DFT results

We ran PBE+D3(BJ) on AlGaP2 (P3m1, #156) (under uniaxial strain of -3% in the [11-20] direction) (remark: without LO-TO splitting) and found that its highest Γ-point phonon frequency is 452 cm-1.